Calculated properties

formula & symmetry & case & functional & result & measured \\
\hline
trigonal La$_2$GeCl$_2$ & P$\bar{3}$m1 & - & AMSET without the carriers' screening of phonons (r2SCAN's bands fitted to HSE06's, with spin-orbit coupling) & fraction of hole scattering due to polar phonons in the pure crystal at 900 K 93 %; AMSET p-type PF_best/PF_worst at 900 K and the optimal doping for the best axis 39.0; AMSET best-axis power factor S²σ at optimal hole doping at 900 K 16.1 μW/(cm K²); AMSET electrical conductivity at 900 K for a hole concentration of 10¹⁹ cm⁻³ 4 S/cm; AMSET-calculated mobility at 900 K for a hole concentration of 10¹⁹ cm⁻³ 2 cm²/(V s) & - \\
ordered Ba$_{0.5}$Ca$_{0.5}$O & No. 62 & - & r2SCAN meta-GGA & E$_{form}$ -2.93 eV/atom & - \\
tetragonal Mn$_2$LaSi$_2$(103) surface & I4/mmm & - & r2SCAN meta-GGA & WF 3.55 eV & - \\
Li3BiO4 & Pmn21 & - & r2SCAN meta-GGA & volume per atom 11.8 Å^3/atom & - \\
monoclinic Ti$_4$Ge$_3$Si(012) surface & P2$_1$/m & - & r2SCAN meta-GGA & surface energy σ 1.50 J/m^2 & - \\
Fe13Ge2 & P-1 & (11-2) surface & r2SCAN meta-GGA & WF 4.69 eV & - \\
Nb3SiC & Cmcm & (150) surface & r2SCAN+rVV10 & WF 4.10 eV & - \\
orthorhombic PtNa$_2$O$_2$ & Immm & temperature: 300 & HSE06 hybrid DFT & lattice thermal conductivity along the most conductive direction at 300 K from the Boltzmann transport equation with HSE06 48.13 W m⁻¹ K⁻¹; direction-averaged LTC in the isotopically pure limit at 300 K (phonon BTE at the HSE06 level) 21.18 W m⁻¹ K⁻¹; τ$_{4ph}$⁻¹/τ$_{tot}$⁻¹ for heat-carrying phonons at T = 300 K (HSE06, Boltzmann equation) 13.1 %; mean free path above which phonons carry half of the heat at 300 K (Boltzmann transport, HSE06) 56.1 nm; κ$_{ph}$(300 K) along a from HSE06 Boltzmann transport calculations 48.13 W m⁻¹ K⁻¹; bb component of the lattice thermal conductivity tensor at 300 K (BTE with HSE06 force constants) 8.30 W m⁻¹ K⁻¹ & - \\
orthorhombic HgMg$_2$S$_3$ & Fdd2 & - & r2SCAN+rVV10 & min. optical phonon freq. (Γ point) 28 cm-1; maximum zone-center phonon frequency with LO-TO splitting 408 cm-1 & - \\
orthorhombic SnTi$_3$O$_8$ & Cmmm & - & DD-r2SCANH with spin-orbit coupling & smallest vertical gap relative to the band gap E$_g$, both from DD-r2SCANH 0.00 eV & - \\
pseudocubic In$_2$CdSe$_4$ & - & - & HSE06 hybrid DFT & calculated electronic band gap 1.82 eV & band gap 1.55 eV (α, indirect, photoconductivity) \\
trigonal Mo$_2$WO$_8$ & P$\bar{3}$m1 & - & r2SCANh & crystal density 4.88 g/cm3; decomposition energy (negative if stable) 116 meV/atom & - \\